{"formula": "ordered W0.5Mo0.5Se0.25Te1.75", "sg": "Pm", "xc": "rev-vdW-DF2", "mean W–neighbor distance (6 nearest neighbors) [angstrom]": 2.695}